DFT results

reaction Ru(PhEt)(chd)* + O* → Ru(PhEt)* + cyclo[CH(O)CH2CH2CHCHCH]* on Ru(10-15), PhEt: ethylbenzene, chd: 1,3-cyclohexadiene | r2SCAN+rVV10//rev-vdW-DF2 (remark: the same calculation in rev-vdW-DF2 missed its lab check; a bond is so stretched that an adsorbate may be little more than its pieces; the barrier may be far too high, as the path may not begin at the reactant's lowest pose; the path may not begin at the reactant's pose; DFT didn't follow the whole path) | activation barrier from the separately adsorbed reactants 3.56 eV
Σ29 (520)[001] symmetric tilt grain boundary in fcc Ir | PBEsol + Landauer transport (remark: the same calculation in r2SCAN missed its lab check) | specific resistance 0.706 fΩ m² | mean electron reflection probability 59.3 % | Landauer conductance per area 0.8397 ×10¹⁵ S/m²
bixbyite In2O3 in Ia-3, C on O's site next to Ge on In's site, charge +3, on the In site with 6 O at 2.13 to 2.23 Å, atom: O with 1 C at 1.30 Å and 1 In at 2.19 Å, 1.3 Å from the defect | r²SCAN | Bader charge of O (ground state) -1.26 e | change in the Bader charge of O (from the perfect crystal) 0.03 e
copper dialuminide (CuAl2) in I4/mcm, pair of hydrogen and oxygen interstitials, structure: θ phase, supercell: 96 sites, pair distance: 2.90 Å, shared host neighbours: none, H coordination: 2 Al, O coordination: 4 Al | r²SCAN (remark: not checked against measurements) | binding energy (positive if they attract) 0.114 eV
the reaction CH2C(CH)CH* → CH2C(C)CH* + H* on Ru/Si-terminated CsCl-type RuSi(110) | RPBE//rev-vdW-DF2 | activation barrier from the adsorbed reactant 0.62 eV
amorphous In-Ga oxide (In:Ga = 3:1), In atom (bonded to 6 O; 3.83 Å from the defect) at an O vacancy (charge 0; the missing O was bonded to 4 In; nearest metals In at 1.8 Å, In at 2.2 Å, In at 2.3 Å, In at 2.4 Å and Ga at 3.6 Å) | r²SCAN (remark: such values missed their lab check, which had only other elements; a learned potential made the glass) | quadrupole coupling C_Q of ¹¹⁵In -112 MHz | field-gradient asymmetry η 0.68
amorphous In-Ga-O with In:Ga = 1:1, O atom (bonded to 1 In and 2 Ga; 3.02 Å from the defect) at an O vacancy (charge 0; the missing O was bonded to 2 In and 1 Ga; nearest metals Ga at 1.7 Å, In at 1.9 Å, In at 2.0 Å, Ga at 3.7 Å and In at 3.7 Å) | r²SCAN (remark: such values missed their lab check; a learned potential made the glass; the structure isn't a minimum in HSE06) | quadrupole coupling C_Q of ¹⁷O 5.85 MHz | field-gradient asymmetry η 0.31
amorphous InGaZnO4 of low density (4.75 g/cm³), O atom (bonded to 2 In and 1 Ga; 3.63 Å from the defect) at an O vacancy (charge +2; the missing O was bonded to 3 In; nearest metals In at 2.4 Å, In at 2.6 Å, In at 2.9 Å, Zn at 3.1 Å and In at 4.0 Å) | r²SCAN (remark: not checked against measurements; a learned potential made the glass; without the cell's charged background, about 0.2 eV higher per unit of positive charge; with the core hole its sign may differ) | initial-state O 1s binding-energy shift (relative to its element's mean in the defect-free film) -0.06 eV | initial-state O 1s binding-energy shift (relative to the same atom without the defect) -0.05 eV
thermal ALD of TaSi2 on Si-terminated TaSi2(10-12) from Ta(CH3)3Cl2, then SiH2Cl2, doses: 10 Pa for 2 s then 100 Pa for 10 s, with 5 s purges | a mean-field microkinetic model on RPBE//rev-vdW-DF2 (worse than guessing on published processes) (remark: this model missed its lab check; the model has no sink for the precursor's carbon, so any that stays limits growth; some by-products' volatility is assumed; saturation is unsure, as dense layers rebuild the surface; no growth of TaSi2; that may be false, as this functional puts deposition too far uphill) | net Si growth per cycle (200 °C) 0.00 atoms/nm² | net Ta growth per cycle (200 °C) 0.00 atoms/nm² | net Si growth per cycle (300 °C) 0.00 atoms/nm² | net Ta growth per cycle (300 °C) 0.00 atoms/nm² | net Si growth per cycle (400 °C) 0.00 atoms/nm² | net Ta growth per cycle (400 °C) 0.00 atoms/nm²
non-crystalline SiO2 carrying 4.1 OH per nm² of surface, C atom (bonded to 3 H and N; one of 4 alike) of intact adsorbed Hf(NEtMe)4, θ = 0.69 nm⁻² | r2SCAN on r2SCAN+rVV10 geometries (remark: one small patch, and a learned potential made the glass; the surface is metastable, as it has a lower form; at best metastable, as a reacted form is lower) | Bader charge of C (ground state) 0.47 e | Bader charge of C (with the core hole, counting its charge) -0.74 e | adsorbate's gain of Bader electrons with the core hole (which overstates the charge transfer) 0.08 | range of the initial-state C 1s shifts over the like atoms (highest less lowest) 0.32 eV
c-Si (Fd-3m) at a substitutional N doping level of 3.9×10²⁰ cm⁻³ (atomic fraction 0.781%), neutral impurities periodically arranged on sites of 3m symmetry, undoped crystal's r2SCAN cell dimensions, no spin-orbit interaction | LAK on r2SCAN geometries (remark: not checked against measurements; another form is close in energy, and other methods may prefer it) | shift on doping of the lowest level into which the conduction band edge splits (minority spin) -0.095 eV | spectral weight of the lowest level into which the conduction band edge splits (minority spin) 52 % | shift on doping of the second-lowest level into which the conduction band edge splits (minority spin) 0.103 eV | spectral weight of the second-lowest level into which the conduction band edge splits (minority spin) 26 % | shift on doping of the third-lowest level into which the conduction band edge splits (minority spin) 0.220 eV | spectral weight of the third-lowest level into which the conduction band edge splits (minority spin) 19 %
amorphous HfO2 capacitor with Ti3AlC(001) electrodes, O atom (bonded to 4 Hf at 2.09 to 2.55 Å and 1 Ti at 2.42 Å; 2.4 Å into the amorphous HfO2 from the electrode's outer plane) in a stack | PBEsol ΔSCF on r2SCAN geometries (remark: atoms' shifts narrowly missed their lab check; one small model of the interface; the stack's own moments are left out; the shift's zero is unsure by a few tenths of an eV) | core-level O 1s binding-energy shift (relative to the mean line 3 to 5.5 Å from the metal in the amorphous HfO2) 0.77 eV | initial-state part of the O 1s shift (relative to the mean line 3 to 5.5 Å from the metal in the amorphous HfO2) 1.09 eV | final-state (screening) part of the O 1s shift (relative to the mean line 3 to 5.5 Å from the metal in the amorphous HfO2) -0.32 eV
N_O in amorphous In-Ga-Zn-O (In:Ga:Zn = 3:1:2), In–O bond distances of 2.03, 2.05 and 2.08 Å at this oxygen site before the defect is introduced | HSE06 (relaxed in HSE06) (remark: a learned potential made the glass; not checked against measurements, and a related check on crystals missed; the RPA puts such levels lower in energy; one site in one model) | transition level below conduction band (+1/-1) 0.93 eV
bare Si(100), with buckled dimers (p(2×2)), surface Si atom (bonded to 3 Si, and to C of the adsorbate; 0.4 Å below the adsorbate-free surface's top heavy atom) beside intact adsorbed Pt(MeCp)Me3, coverage 0.85 per nm² | r2SCAN ΔSCF on r2SCAN+rVV10 geometries (remark: its lab check passed, but had no case like this; partly dissociated, with a bond stretched by over 18%; at best metastable, as a reacted form is lower) | core-level Si 2p3/2 binding energy (from the vacuum level of the adsorbate-free surface, calibrated to one measured line) 104.33 eV | core-level Si 2p3/2 binding-energy shift (relative to the substrate's own line) 0.09 eV | initial-state part of the Si 2p3/2 shift (relative to the substrate's own line) -0.01 eV | final-state (screening) part of the Si 2p3/2 shift (relative to the substrate's own line) 0.10 eV
a Si vacancy near the interface of SiO2 on Si(001) (model 3), 2.0 Å into the Si from interface 2, at a site bonded to 4 Si, Fermi level at the VBM of Si, against Si | HSE (remark: one site in one model; not checked against measurements) | formation energy (charge +1) 3.79 eV
amorphous In-Ga-Zn-O (In:Ga:Zn = 1:1:4), H atom (neighbours Zn at 1.71 Å (which has 3 O), In at 1.98 Å (5 O); nearest O at 2.46 and 2.57 Å) at interstitial H (charge 0; as H on metal; nearest metals Zn at 1.7 Å, In at 2.0 Å, Zn at 2.7 Å, In at 2.8 Å and Zn at 3.2 Å) | r²SCAN (remark: a learned potential made the glass; the structure isn't a minimum in HSE06; this form is never the stable one in HSE06) | isotropic ¹H hyperfine coupling 405 MHz | principal ¹H hyperfine value (smallest in size) 404 MHz | principal ¹H hyperfine value (middle in size) 405 MHz | principal ¹H hyperfine value (largest in size) 406 MHz
a (111) superlattice of perovskite SrTiO3 and CaZrO3, 3 and 1 cation planes in turn, stress-free, space group R3 | DD-PBE0 on r2SCAN+rVV10 geometries (remark: not checked against measurements) | theoretical band gap 4.22 eV
formation of the AlH2(OH2)⁺/H⁻ ion pair in electron collisions with free AlH3(OH2) molecules | ωB97M-V//ωB97X-D3(BJ) (remark: not checked against measurements) | thermochemical threshold energy at 0 K 8.49 eV
amorphous In-Zn-O with In:Zn = 1:3, Zn atom (bonded to 4 O at 1.93 to 2.12 Å), no defects, quench #2 | r²SCAN (remark: such values missed their lab check; a learned potential made the glass) | quadrupole coupling C_Q of ⁶⁷Zn 25.4 MHz | field-gradient asymmetry η 0.43
O vacancy in the near-interface region of crystalline monoclinic HfO2(001) on amorphous SiO2, within a-SiO2, 4.6 Å beyond interface 2, first shell of 2 Si | TASK (remark: one site in one model; a metastable level in HSE06; not converged with the cell's size; the same calculation in HSE06 missed its lab check) | transition level above valence band of monoclinic HfO2 (+2/+1) 2.33 eV
freestanding (112)-oriented tetragonal HfO2 (P42/nmc) thin film with a thickness of 7 cation layers, 3.6 x 3.6 x 5.2 Å reference cell for hkl, uncovered surfaces | PBEsol on r2SCAN+rVV10 geometries (remark: not checked against measurements; the film left that phase as it relaxed, and what it became depends on the search) | excess energy per surface area (mean of both faces, relative to the crystal) 1.593 J/m² | energy relative to the bulk monoclinic (P21/c) phase 651.2 meV per cation | magnitude of the difference between its faces' vacuum levels 0.16 eV
hydroxylated ZrO2 (monoclinic) (-111), 4.5 bridging OH/nm^2, reaction O-H* + HfCl4 → O-HfCl3* + HCl (first ligand exchange), cell cross-section 1.33 nm² parallel to the surface | HSE06-D3(BJ)//r2SCAN+rVV10 (remark: not checked against measurements) | reaction energy (from the separated reactants to the separated products) -2.29 eV | reaction energy (from the separated reactants to the adsorbed products, before desorption) -2.99 eV | desorption energy of the gaseous product 0.70 eV
amorphous In-Ga-Zn-O (In:Ga:Zn = 1:3:2), O atom (bonded to 3 Ga at 1.83 to 1.88 Å), no defects, quench #1 | r2SCAN with semicore states (remark: such values missed their lab check; a learned potential made the glass) | quadrupole coupling C_Q of ¹⁷O 5.34 MHz
wurtzite AlN with Li on 2.08% of the cation sites and Si on 4.17% of the cation sites, stress-free, one quasi-random Al45Si2LiN48 cell, single domain | GGA-PBEsol (remark: not checked against measurements) | elastic constant C11 371 GPa | elastic constant C12 133 GPa | elastic constant C13 105 GPa | elastic constant C33 345 GPa | elastic constant C44 110 GPa